{"formula": "Y3Te2Se2", "sg": "Cmmm, No. 65", "xc": "r2SCAN+rVV10", "density [g/cm³]": 5.40, "energy above competing phases [meV/atom]": 15, "cohesive energy [eV/atom]": 5.26, "states at Fermi level [per eV per atom]": 0.29}
{"formula": "MoCrP4", "sg": "Cm, No. 8", "xc": "DFT (r2SCAN)", "density [g/cm³]": 5.52, "energy above competing phases [meV/atom]": 75, "cohesive energy [eV/atom]": 4.20, "states at Fermi level [per eV per atom]": 0.21}
{"formula": "Nb2ZnAl5", "sg": "P4/mmm, No. 123", "xc": "DFT (r2SCAN)", "density [g/cm³]": 5.09, "energy above competing phases [meV/atom]": 39, "cohesive energy [eV/atom]": 4.44, "states at Fermi level [per eV per atom]": 0.32}
{"formula": "ZnAl2SnN4", "sg": "I-42m, No. 121", "xc": "DFT (r2SCAN)", "density [g/cm³]": 5.16, "energy above competing phases [meV/atom]": 33, "cohesive energy [eV/atom]": 4.71}
{"formula": "AlCr12Rh7O48", "sg": "P1, No. 1", "xc": "r2SCAN+U", "density [g/cm³]": 3.79, "energy above competing phases [meV/atom]": 35}
{"formula": "Zr2SiSe", "sg": "P63/mmc", "xc": "DFT (r2SCAN)", "density [g/cm³]": 5.84, "cohesive energy [eV/atom]": 5.65, "states at Fermi level [per eV per atom]": 0.503}
{"formula": "LiRu7Rh4", "sg": "P3m1, No. 156", "xc": "DFT (PBEsol)", "density [g/cm³]": 11.65, "energy above competing phases [meV/atom]": 31, "states at Fermi level [per eV per atom]": 0.90}
{"formula": "TaNbMo2C2N2", "sg": "Pmm2", "xc": "DFT (r2SCAN)", "density [g/cm³]": 10.14, "energy above competing phases [meV/atom]": 33, "cohesive energy [eV/atom]": 7.03, "states at Fermi level [per eV per atom]": 0.10}
{"formula": "ordered TaW0.5Mo1.5", "sg": "P-3m1, No. 164", "xc": "DFT (r2SCAN)", "density [g/cm³]": 14.14, "energy above competing phases [meV/atom]": 7, "cohesive energy [eV/atom]": 6.94, "states at Fermi level [per eV per atom]": 0.47}
{"formula": "monoclinic La2NiMnO6", "xc": "r2SCAN+U", "density [g/cm³]": 6.93, "energy above competing phases [meV/atom]": -49}
{"formula": "Ti2Nb", "sg": "P-3m1, No. 164", "xc": "DFT (r2SCAN)", "density [g/cm³]": 5.93, "energy above competing phases [meV/atom]": 64, "cohesive energy [eV/atom]": 5.18, "states at Fermi level [per eV per atom]": 1.50}
{"formula": "ordered Sr3.5Ca0.5IrO6", "sg": "R32, No. 155", "xc": "DFT (r2SCAN)", "density [g/cm³]": 6.38, "energy above competing phases [meV/atom]": 2, "cohesive energy [eV/atom]": 5.40}